Simulation summary

| Crystal | Symmetry | System | Method | Surface energy [J/m2] |
|---|---|---|---|---|
| Al₈CoMg₂(101) surface | P4/mmm | nonmagnetic calculation | r2SCAN meta-GGA | 1.19 |
| chalcopyrite silver aluminum telluride(101) surface | - | - | r²SCAN+rVV10 | 0.45 |
| HfAg₃Te₄(100) surface | P4̄3m | - | r2SCAN meta-GGA | 0.29 |
| ordered Mg₀.₅Hg₀.₂₅Zn₀.₂₅S(110) surface | I4̄2m | - | r2SCAN meta-GGA | 0.53 |
| Ga₉Rh₃Y₂(100) surface | Cmcm | - | r2SCAN meta-GGA | 1.40 |
| SnPtO₄(100) surface | I4₁md | - | r2SCAN meta-GGA | 1.47 |
| GaNb₄C₂(023) surface | Cmcm | - | r2SCAN meta-GGA | 2.40 |
| Y₃CTe(010) surface | Cmcm | - | r2SCAN meta-GGA | 0.62 |